According to HSE06 hybrid DFT, the (010) surface of Na5InO4 in Pmmn (thickness t = 3.8 Å) has a valence band maximum below the vacuum level of 4.26 eV. According to r²SCAN+rVV10, neutral lithium at an interstitial site (Li_i) in ordered Sn0.8Ge0.2Se2 in P-3m1 (45-atom supercell) has a theoretical maximum gap around the Fermi energy of 0.316 eV and a theoretical gap between the highest occupied and lowest unoccupied levels of 0.000 eV. According to MN15-L, In substituting for Mg in MgPtO3 in R3c (1 in 8) (remark: doubtful: the moment doesn't fit the electron count, so bands are partly filled on this k-mesh) has a net spin magnetic moment per cell of 0.650 Bohr magnetons and a largest local magnetic moment (spin contribution) of 0.071 Bohr magnetons. According to DFT-LDA, TiV2Cr in P4/mmm has a theoretical VBM–CBM gap of 0.00 eV. According to SOGGA, Pd2Cu2In in C2/m has an average DOS within approximately ±0.4 eV of the Fermi level of 0.379 states/eV per atom. According to PET-OMat-S+D3(BJ) (machine-learned potential), substitutional chlorine on the selenium site (ClSe) (site 2 of 4) in BiSb3Se4Te2 in Cm (1 out of 12) has an energy of substitution of -0.74 eV. According to SevenNet-0 (machine-learned potential), LaZn2As2 in P-3m1 has a wavenumber of the lowest-lying optical phonon at the Brillouin zone centre (negative if imaginary) of 65.54 cm^-1. At the r²SCAN+rVV10 level, the (11-20) surface of Co3PdNi2 in P3m1 (7.6 Å film) shows an average DOS within approximately ±0.2 eV of the Fermi level of 0.850 states/eV per atom, a degree of spin polarisation around E_F of -63.02 % and a largest local magnetic moment (spin contribution) of 2.151 Bohr magnetons. According to r2SCAN meta-GGA, substitutional ruthenium on the cadmium site (RuCd) in cubic CdSe in F-43m (1 out of 16) has a net spin magnetic moment per cell of 2 Bohr magnetons and a largest local magnetic moment (spin contribution) of 1.448 Bohr magnetons. According to DFT (PBEsol), Hf2V2C3 in C2/m has a volume per atom of 11.8 A^3/atom. According to DFT (PBEsol), the (100) surface of La2Sc2Ge2N in I4/mmm (thickness t = 8.7 Å) has a work function Φ of 2.89 eV. At the r2SCAN meta-GGA level, substitutional scandium on the tantalum site (ScTa) in θ-TaN in P-6m2 (1 out of 18) shows an energy of substitution of 0.17 eV. According to DFT (PBEsol), Ca6Zn5Sn in Immm has a bulk modulus of 38 GPa. At the mBEEF level, substitutional antimony on the tellurium site (SbTe) (site 2 of 2) in ordered Ba0.5Sr0.5Te in R3m (1 out of 14) shows a net spin magnetic moment per cell of 0.999 Bohr magnetons. At the r2SCAN meta-GGA level, ordered TiPdIn0.5Ga0.5 in P-6m2 shows a lattice parameter a of 4.534 Å and a lattice parameter c of 5.459 Å. According to r²SCAN+D3(BJ), the (11-20) surface of ordered Ta0.5Nb0.5W2 in P-3m1 (thickness t = 9.0 Å) has a work function Φ of 4.68 eV.